SCAN+rVV10 gives a Fe dopant on a Ga site (Fe(Ga)) (site 3 of 4) in Al3 As5 Ga4 P2 [No. 160] (site fraction 1/12) a calculated gap between filled and empty levels of 0.090 eV.
DSH predicts that Au substituting for Zn in Mg5ZnO6 [P4/mmm] (1 in 4) has a calculated gap between filled and empty levels of 0.000 eV.
r2SCAN+D3(BJ) gives an In dopant on a Cd site (In(Cd)) (site 2 of 6) in cadmium oxide (CdO) [No. 156] (site fraction 1/24) a calculated gap between filled and empty levels of 0.000 eV.
GW (G0W0 from r2SCAN) gives a Se dopant on a Br site (Se(Br)) in Br2 Cl1 Y1 [No. 12] (site fraction 1/16) a calculated gap between filled and empty levels of 3.120 eV.
HLE17 predicts that a Sb dopant on a S site (Sb(S)) (next to 4 Zn) in Cd2 S5 Zn3 [No. 8] (site fraction 1/15) has a calculated gap between filled and empty levels of 0.000 eV.
DFT-PBEsol predicts that a neutral P vacancy (V(P)) (site 3 of 3) in As3 Nb7 P5 Ta1 [No. 5] (32-atom supercell) has a calculated gap between filled and empty levels of 0.000 eV.
DFT-HSE06 predicts that a neutral Ni vacancy in CaSc4NiO8 [R3m] (56-atom cell) has a calculated gap between filled and empty levels of 2.326 eV, a net spin moment of the cell of 4 μB and a largest spin moment on one atom of 1.729 μB.
DFT-HSE06 gives a Pt dopant on a Mg site (Pt(Mg)) in chalcopyrite magnesium germanium phosphide (site fraction 1/8) a calculated gap between filled and empty levels of 0.798 eV.
DFT-HSE06 gives a neutral Rh vacancy in RhF3 [Fd-3m] (32-atom cell) a calculated gap between filled and empty levels of 0.348 eV, a net spin moment of the cell of 3 μB and a largest spin moment on one atom of 0.554 μB.
MS0 gives a Ga dopant on a Ta site (Ga(Ta)) in tantalum tetratelluride (TaTe4) [No. 15] (site fraction 1/6) (remark: doubtful: the cell isn't fully relaxed) a calculated gap between filled and empty levels of 0.000 eV.
LDA+U+SOC gives K3DyV2O8 [P-3m1] (remark: not the ground state) a calculated gap between filled and empty levels of 3.514 eV.
DFT-HSE06 gives a neutral native Ga interstitial (Ga(i)) in Al2 As1 Ga2 Sb3 [No. 8] (48-atom supercell) a calculated gap between filled and empty levels of 0.000 eV.
DFT-HSE06 predicts that a neutral In vacancy (V(In)) (site 4 of 4) in As3 In6 P2 Sb1 [No. 25] (24-atom supercell) has a calculated gap between filled and empty levels of 0.000 eV.
HSE06+D3(BJ) gives a neutral Ga vacancy (V(Ga)) (site 3 of 4) in Ga4 S1 Se3 [No. 26] (32-atom supercell) a calculated gap between filled and empty levels of 0.000 eV.
MS-PBEl gives neutral H in an interstitial position (H(i)) in Cd1 Hg3 S5 Zn1 [No. 8] (30-atom supercell) a calculated gap between filled and empty levels of 0.000 eV.
DFT (LDA) gives In5As3S3 [Pm] a calculated gap between filled and empty levels of 0.103 eV.